Calculated properties

Task: estimate the r2SCAN+rVV10 result for In2SbSe2 (R-3m).
Answer: B$_{0}$ 26 GPa

Q: What does r2SCAN+rVV10 give for CoSbSe (Pmn2$_{1}$)?
A: The theoretical density is 7.84 g cm⁻³, the energy above the convex hull of competing phases is -63 meV per atom and the cohesive energy E$_{c}$ is 3.82 eV per atom.
As measured, CoSbSe (marcasite type, Pnnm) has a density of 7.68 g/cm³ (298 K, X-ray density).

Task: estimate the r²SCAN result for La$_{2}$AgPO$_{2}$ (P6$_{3}$/mmc).
Answer: V/N 19.1 A^3/atom

Q: What does r²SCAN give for the (11$\bar{1}$) surface of Na$_{14}$Cd$_{3}$Sb$_{4}$O$_{20}$ (P$\bar{1}$)?
A: The specific surface energy is 0.72 J m-2.